r2SCAN predicts that S_N–Sc_Ga in α-gallium(III) nitride (charge +1, atom: Ga with 3 N at 1.91 to 1.92 Å and 1 S at 2.25 Å, 2.3 Å from the defect) has a Ga Bader charge q (ground state) of 1.55 e and a Bader charge difference Δq of Ga (defective minus pristine crystal) of -0.06 e.